DFT results

When an isolated neutral W–Pt atom pair (lowest-lying state found, unrestricted orbitals) is calculated with scalar-relativistic LDA (remark: unlike r2SCAN's), the net unpaired electron count at an internuclear distance of 0.6 Å is 0.00, the net unpaired electron count at an internuclear distance of 1.4 Å is 2 and the net unpaired electron count at an internuclear distance of 2 Å is 2.

We ran scalar-relativistic Hartree-Fock on an isolated neutral Al–Sr atom pair (lowest-lying state found, unrestricted orbitals) (remark: unlike r2SCAN's) and found that its net unpaired electron count at an internuclear distance of 1.3 Å is 3, its net unpaired electron count at an internuclear distance of 1.4 Å is 3, its net unpaired electron count at an internuclear distance of 2 Å is 1 and its net unpaired electron count at an internuclear distance of 2.2 Å is 1.

When an isolated neutral P–Mn atom pair (lowest-lying state found, unrestricted orbitals) is calculated with scalar-relativistic r2SCAN (remark: spin-contaminated, so the true ground state's may differ), the net unpaired electron count at an internuclear distance of 1.8 Å is 4 and the net unpaired electron count at an internuclear distance of 2 Å is 4.

When an isolated pair of neutral Xe and Pb atoms (lowest electronic state found, spin-unrestricted) is calculated with scalar-relativistic ωB97M-V (remark: unlike r2SCAN's), the net unpaired electron count at an internuclear distance of 0.6 Å is 2, the net unpaired electron count at an internuclear distance of 0.7 Å is 2 and the net unpaired electron count at an internuclear distance of 0.9 Å is 0.00.

We ran scalar-relativistic CCSD(T) on an isolated neutral O–Ca atom pair (lowest-lying state found, unrestricted orbitals) (remark: unlike r2SCAN's) and found that its net unpaired electron count at an internuclear distance of 0.125 Å is 2, its net unpaired electron count at an internuclear distance of 0.15 Å is 2, its net unpaired electron count at an internuclear distance of 0.2 Å is 2, its net unpaired electron count at an internuclear distance of 0.25 Å is 2, its net unpaired electron count at an internuclear distance of 0.3 Å is 2 and its net unpaired electron count at an internuclear distance of 0.35 Å is 2.

We ran scalar-relativistic r2SCAN on an isolated pair of neutral Ga and Nb atoms (lowest electronic state found, spin-unrestricted) and found that its net unpaired electron count at an internuclear distance of 0.3 Å is 0.00, its net unpaired electron count at an internuclear distance of 0.35 Å is 0.00, its net unpaired electron count at an internuclear distance of 0.4 Å is 0.00, its net unpaired electron count at an internuclear distance of 0.45 Å is 0.00, its net unpaired electron count at an internuclear distance of 0.5 Å is 0.00 and its net unpaired electron count at an internuclear distance of 0.6 Å is 2.

When an isolated neutral Sc–Pd atom pair (lowest-lying state found, unrestricted orbitals) is calculated with scalar-relativistic r2SCAN, the net unpaired electron count at an internuclear distance of 2 Å is 1.

When an isolated pair of neutral K and Cr atoms (lowest electronic state found, spin-unrestricted) is calculated with scalar-relativistic LDA (remark: unlike r2SCAN's), the net unpaired electron count at an internuclear distance of 1.5 Å is 3.